{"compound": "rhombohedral Rh2Pt3Cu2", "space_group": "R3m, #160", "system": "pressure: 16 GPa", "method": "DFT-PBEsol", "theoretical band-gap energy [eV]": 0.00}